Computed values

At the GGA-PBEsol level, Cd₂GaPN₄ in Pmn2₁, orthorhombic shows an effective mass of electrons of 0.22 m0.

At the GGA-PBEsol level, MgCdSn₂P₂As₂ in P1, triclinic shows an effective mass of electrons of 0.05 m0.

According to SCAN+rVV10, Ir₄As₄Se₃S in R3, rhombohedral has an effective mass of electrons of 0.57 m0.

According to r2SCAN-L, AgScS₂ in P3m1, trigonal has an effective mass of electrons of 0.99 m0.

At the r²SCAN level, Al₅As₂Sb₃ in R3m, rhombohedral shows an effective mass of electrons of 0.13 m0.

At the DFT-LDA level, BiSbSTe₂ in Cm, monoclinic shows an effective mass of electrons of 0.14 m0.

At the mBEEF level, NaLiGa₂Te₄ in I-4, tetragonal shows an effective mass of electrons of 0.32 m0.

According to GGA-PBEsol, Al₂Ga₂AsSb₃ in Pmm2, orthorhombic (remark: doubtful: the gap is so narrow that the bands may be inverted) has an effective mass of electrons of 0.12 m0.

According to r²SCAN, CsRb₅C₂O₆F₂ in Pm, monoclinic has an effective mass of electrons of 0.55 m0.

At the GGA-PBEsol level, BaSrAuBi in F-43m shows an effective mass of electrons of 0.11 m0.

At the GGA-PBEsol level, BeZnTe₂ in Pmn2₁, orthorhombic shows an effective mass of electrons of 0.37 m0.

At the GGA-PBEsol level, YAlN₂ in P3m1, trigonal shows an effective mass of electrons of 0.25 m0.

According to GGA-PBEsol, Ca2TiPbO6 in Fm-3m has an effective mass of electrons of 0.39 m0.

At the r²SCAN level, SrP₄ in P2₁/c, monoclinic shows an effective mass of electrons of 0.98 m0.

According to WC, KNaLi2Se2 in P4mm has an effective mass of electrons of 0.25 m0.

According to PBEsol+SOC, KGaGeS4 in I-4 has an effective mass of electrons of 0.48 m0.